DFT results

With r²SCAN, we obtain for Li4AgU3S8 (R-3m) a Li–S nearest-neighbor distance of 2.68 angstrom, a U–S nearest-neighbor distance of 2.72 angstrom and an Ag–S nearest-neighbor distance of 2.80 angstrom.
Calculations on GdPrRb2O4 (#164) with r²SCAN yield a Gd–O nearest-neighbor distance of 2.37 angstrom, a Pr–O nearest-neighbor distance of 2.43 angstrom and a Rb–O nearest-neighbor distance of 2.95 angstrom.
With r²SCAN, we obtain for Al8Cr4Gd (#139) a shortest Cr–Cr bond length of 2.60 angstrom, a Cr–Al nearest-neighbor distance of 2.61 angstrom, a shortest Al–Al bond length of 2.73 angstrom and a Gd–Al nearest-neighbor distance of 3.15 angstrom.
Calculations on KZn4AsP2 (R-3m) with r²SCAN yield a Zn–P nearest-neighbor distance of 2.35 angstrom, a Zn–As nearest-neighbor distance of 2.58 angstrom and a K–P nearest-neighbor distance of 3.31 angstrom.